First-principles data

mBEEF run on Ba2Nb5O9 (P4/mmm), Hf substituting for Ba, 1 in 4 (remark: doubtful: it includes the strain energy of another functional's geometry) finished: substitution energy = 5.17 eV
DFT (r2SCAN) run on InGa3As3Sb (#156), silicon incorporated on the gallium sublattice (next to 1 As and 3 Sb), 1 in 12 (remark: doubtful) finished: substitution energy = 1.22 eV
hybrid DFT (HSE06) run on LaRhNiSnSb (Cmme), Bi substituting for Sb, 1 in 6 (remark: doubtful: it includes the strain energy of another functional's geometry) finished: substitution energy = 0.96 eV
MS-PBEl run on TiV5 (C2/m), Zr substituting for Ti, 1 in 4 (remark: doubtful: it includes the strain energy of another functional's geometry) finished: substitution energy = 0.56 eV